Calculated properties

We ran r²SCAN on cubic Sc6Rh16Si7 (space group #225) and found that its density is 8.25 g/cm³, its energy above competing phases is 28 meV/atom, its cohesive energy is 5.98 eV/atom and its states at Fermi level is 0.60 per eV per atom. When Cs3MgInSn3 (space group Pmn21) is calculated with PBE, the density is 3.92 g/cm³, the energy above competing phases is 21 meV/atom and the cohesive energy is 2.19 eV/atom. When orthorhombic PbSO4 (space group #63) is calculated with PBE, the density is 4.97 g/cm³ and the cohesive energy is 4.50 eV/atom. Measurements on PbSO4 (Pnma) find a density of 6.23 g/cm³ and a cohesive energy of 2390.4 kJ/mol, or 4.1291 eV per atom (298.15 K, atomisation enthalpy at 298 K). When 1T-FeCl2 (space group #164) is calculated with r2SCAN+rVV10, the density is 3.33 g/cm³ and the cohesive energy is 3.66 eV/atom. When FeCl2 (R-3m) is measured, the cohesive energy is 234 kcal/mol (298 K). When FeCl2 (lawrencite, R-3m) is measured, the density is 3.16 g/cm³ (specific gravity).